Within r2SCAN meta-GGA, tetragonal Sr2Ti2As2OF2 in I4/mmm is found to have a hole mass (in the ab plane) of 1.7 m_e and a hole mass (along c) of 16 m_e.

monoclinic sodium thallium silver chloride (Na2Tl3AgCl6) in C2/m was studied in r2SCAN+rVV10, where its hole mass (at 13° from [10−1]) equals 0.87 m_e, its hole mass (at 17° from [101]) equals 1.3 m_e and its hole mass (along b) equals 4.8 m_e.

monoclinic ordered ZrTe0.5S1.5 in C2/m was studied in r2SCAN+rVV10, where its hole mass (along b) equals 0.11 m_e, its hole mass (at 2° from c) equals 0.32 m_e and its hole mass (at 2° from the normal to the bc plane) equals 12 m_e.

Within r2SCAN+rVV10, C11H9NO2Se in P-1 is found to have a hole mass (at 3° from a) of 1.8 m_e, a hole mass (at 3° from the normal to the ab plane) of 24 m_e and a hole mass (at 9° from the normal to the ac plane) of 30 m_e.

trigonal SbTeCl in P3m1 was studied in r2SCAN+rVV10, where its hole mass (in the ab plane) equals 0.95 m_e and its hole mass (along c) equals 0.48 m_e.

RbNa2NpI6 in R3 was studied in r2SCAN+rVV10, where its hole mass (in the ab plane) equals 31 m_e and its hole mass (along c) equals 5.9 m_e.

K5CuAs2 in R-3m was studied in r2SCAN+rVV10, where its hole mass (in the ab plane) equals 3.8 m_e and its hole mass (along c) equals 3.7 m_e.

tetragonal copper beryllium gallium selenide (CuBe2GaSe4) in I-42m was studied in r2SCAN meta-GGA, where its hole mass (in the ab plane) equals 0.67 m_e and its hole mass (along c) equals 0.83 m_e.

Within r2SCAN+U, orthorhombic yttrium manganese gallium oxide (YMnGaO5) in Pbam is found to have a hole mass (along c) of 1.3 m_e, a hole mass (along b) of 4.8 m_e and a hole mass (along a) of 10 m_e.

Within r2SCAN+U, triclinic titanium oxide (Ti11O18) in P1 is found to have a hole mass (at 10° from [011]) of 7.5 m_e, a hole mass (at 7° from [01−1]) of 15 m_e and a hole mass (at 9° from the normal to the bc plane) of 41 m_e.

Within r2SCAN+rVV10, monoclinic potassium gallium bromide (K4GaBr7) in C2 is found to have a hole mass (along a) of 4.2 m_e and a hole mass (along b) of 16 m_e.

Within r2SCAN meta-GGA, tetragonal Li2CaSiSe4 in I-42m is found to have a hole mass (in the ab plane) of 0.51 m_e and a hole mass (along c) of 1.2 m_e.

Within r2SCAN+rVV10, triclinic C3H4KN3OS3 in P-1 is found to have a hole mass (at 2° from the normal to the bc plane) of 3.5 m_e and a hole mass (at 2° from c) of 5.2 m_e.

KGdP4O12 in P21 was studied in r2SCAN meta-GGA, where its hole mass (along b) equals 3.1 m_e, its hole mass (at 13° from [10−1]) equals 6.7 m_e and its hole mass (at 18° from [101]) equals 26 m_e.

orthorhombic strontium uranium selenide (Sr2USe4) in Pbam was studied in r2SCAN+rVV10, where its hole mass (along c) equals 0.93 m_e and its hole mass (along a) equals 9.1 m_e.

Within r2SCAN meta-GGA, monoclinic Bi6HfO8(PO4)2 in C2 is found to have a hole mass (at 10° from the normal to the ab plane) of 2.0 m_e, a hole mass (at 10° from a) of 7.5 m_e and a hole mass (along b) of 8.3 m_e.

Within r2SCAN meta-GGA, orthorhombic strontium yttrium copper sulfide (SrYCuS3) in Cmcm is found to have a hole mass (along a) of 0.65 m_e, a hole mass (along c) of 1.4 m_e and a hole mass (along b) of 2.5 m_e.

Within r2SCAN+rVV10, trigonal CsTbGeBr6 in P312 is found to have a hole mass (in the ab plane) of 14 m_e and a hole mass (along c) of 42 m_e.

Within r2SCAN+rVV10, monoclinic C9H8AgN5O3S2 in P21 is found to have a hole mass (along b) of 4.5 m_e, a hole mass (at 4° from a) of 7.4 m_e and a hole mass (at 4° from the normal to the ab plane) of 43 m_e.

rhombohedral BaNi(SeO4)2 in R-3 was studied in r2SCAN+U, where its hole mass (in the ab plane) equals 3.2 m_e and its hole mass (along c) equals 19 m_e.

orthorhombic cesium potassium copper iodide (CsKCu2I4) in I222 was studied in r2SCAN+rVV10, where its hole mass (along c) equals 5.1 m_e, its hole mass (along b) equals 7.7 m_e and its hole mass (along a) equals 10 m_e.

monoclinic cobalt tungsten chloride (CoW2Cl10) in Cc was studied in r2SCAN+U+rVV10, where its hole mass (at 3° from the normal to the bc plane) equals 3.1 m_e and its hole mass (at 3° from c) equals 16 m_e.

Within r2SCAN+U, Mn2SnF6 in P-31m is found to have a hole mass (in the ab plane) of 7.8 m_e and a hole mass (along c) of 6.0 m_e.

Within r2SCAN meta-GGA, Ba2PaOsO8 in P-1 is found to have a hole mass (along c) of 0.82 m_e, a hole mass (normal to the ac plane) of 37 m_e and a hole mass (at 15° from a) of 43 m_e.

orthorhombic Li8Sb2Te in Immm was studied in r2SCAN meta-GGA, where its hole mass (along a) equals 0.21 m_e, its hole mass (along b) equals 0.70 m_e and its hole mass (along c) equals 29 m_e.

trigonal aluminum chromium fluoride (AlCrF6) in P-31c was studied in r2SCAN+U, where its hole mass (in the ab plane) equals 30 m_e.

rhombohedral rubidium sodium thallium antimonide (RbNaTlSb) in R3m was studied in r2SCAN+rVV10, where its hole mass (in the ab plane) equals 0.52 m_e and its hole mass (along c) equals 1.3 m_e.

BeInCl3 in C2/m was studied in r2SCAN+rVV10, where its hole mass (at 4° from the normal to the bc plane) equals 0.82 m_e, its hole mass (along b) equals 1.1 m_e and its hole mass (at 4° from c) equals 9.7 m_e.

Within r2SCAN+rVV10, triclinic C26H20N4O18Tb2 in P-1 is found to have a hole mass (at 9° from [011]) of 19 m_e and a hole mass (at 5° from [110]) of 43 m_e.

Within r2SCAN+rVV10, trigonal cesium rubidium chloride (CsRb2Cl3) in P-3m1 is found to have a hole mass (in the ab plane) of 4.4 m_e and a hole mass (along c) of 4.8 m_e.

rhombohedral Sm2SiAt2 in R-3m was studied in r2SCAN+rVV10, where its hole mass (in the ab plane) equals 0.51 m_e and its hole mass (along c) equals 3.8 m_e.

AgNpO4 in P21/c was studied in r2SCAN meta-GGA, where its hole mass (at 8° from the normal to the bc plane) equals 1.5 m_e, its hole mass (along b) equals 5.7 m_e and its hole mass (at 8° from c) equals 6.4 m_e.